DFT results

We ran r2SCAN+rVV10 and r2SCAN on RbTmS2 (R-3m) and found that its Frohlich constant for electrons is 1.90, its polaronic binding energy of a conduction electron is 68 meV, its electron-polaron mass m_pol is 0.77 m_0, its hole Fröhlich coupling constant is 2.28, its hole polaron binding energy is 81 meV and its effective mass of the hole polaron is 1.3 m_0.